Computed values

Ba4GeP (I41/amd, no. 141) was studied in r²SCAN, where its main component Vzz of the EFG tensor at Ba equals -0.58 ×10²¹ V/m², its ηQ(Ba) equals 0.26, its Ba quadrupolar coupling magnitude equals 3.34 MHz, its highest Ba NQR frequency equals 1.69 MHz, its main component Vzz of the EFG tensor at Ge equals 0.34 ×10²¹ V/m² and its ηQ(Ge) equals 0.00. Within r²SCAN, Sr2Pd4Al3 (Cmce, no. 64) is found to have a CIE 1976 lightness of 79, an a* of 0.00, a b* value of 8 and a CIELAB chroma C* of 8. Within r²SCAN, KSbP2S6 (P21, no. 4) is found to have a stiffness matrix element C44 of 13.4 GPa, a stiffness matrix element C55 of 10.5 GPa, a stiffness matrix element C66 of 10.2 GPa, a stiffness matrix element C15 of 1.6 GPa, a stiffness matrix element C25 of -0.2 GPa and a stiffness matrix element C35 of 4.7 GPa. Within r²SCAN, Tl4CdF6 (R-3c, no. 167) is found to have an average partial charge on thallium by Bader partitioning of 0.85 e, an average partial charge on cadmium by Bader partitioning of 1.44 e and an average partial charge on fluorine by Bader partitioning of -0.81 e. Within r²SCAN, RbCr3S3 (P63/m) is found to have an electron density-of-states effective mass of 4.0 mₑ, an effective DOS Nc (T = 300 K) of 2e+20 cm⁻³, a splitting between the lowest CB and the next like-spin CB of 0.01 eV, a hole effective mass mh* of 8.3 mₑ, a hole density-of-states effective mass of 13 mₑ and an effective density of states in the valence band at room temperature of 1.1e+21 cm⁻³. Zr6Ru7Ga16 (Fm-3m, no. 225) was studied in r²SCAN, where its G equals 63.6 GPa, its modulus of elasticity in tension equals 167 GPa, its Poisson coefficient equals 0.31, its mass per unit volume equals 8.42 g/cc, its inverse volume compressibility equals 150 GPa and its Ranganathan–Ostoja-Starzewski anisotropy index equals 1.5. Within r2SCAN+rVV10, antimony (Im-3m, no. 229) is found to have a CIE 1976 lightness of 94, an a* of 1, a b* value of -1 and a CIELAB chroma C* of 1. Within r²SCAN, Li2EuSiO4 (P3121, no. 152) is found to have a G of 61.2 GPa, a modulus of elasticity in tension of 152 GPa, a Poisson coefficient of 0.24, a mass per unit volume of 4.77 g/cc, an inverse volume compressibility of 97.7 GPa and a Ranganathan–Ostoja-Starzewski anisotropy index of 0.11.